Simulation summary

gas-phase dissociation RuCpH(CO) → RuCpH + CO; PBE0-D3(BJ)//ωB97X-D3(BJ) (remark: not checked against measurements); bond dissociation energy at 0 K: 2.32 eV